Calculated properties

| crystal | system | functional | remark | log10 of the defect diffusion coefficient in cm²/s at 100 °C, with the Fermi level at the CBM and trapping at charge 0 | log10 of the defect diffusion coefficient in cm²/s at 200 °C, with the Fermi level at the CBM and trapping at charge 0 | log10 of the defect diffusion coefficient in cm²/s at 300 °C, with the Fermi level at the CBM and trapping at charge 0 | log10 of the defect diffusion coefficient in cm²/s at 400 °C, with the Fermi level at the CBM and trapping at charge 0 |
|---|---|---|---|---|---|---|---|
| low-density a-InGaZnO₄ containing one V_O, ρ = 5.24 g cm⁻³ | 168-atom supercell, sample 6 | HISS + transition-state theory with r2SCAN prefactors | a learned potential made the glass; not checked against measurements; corrected for the glass's own relaxation | -38.2 | -30.0 | -24.6 | -20.8 |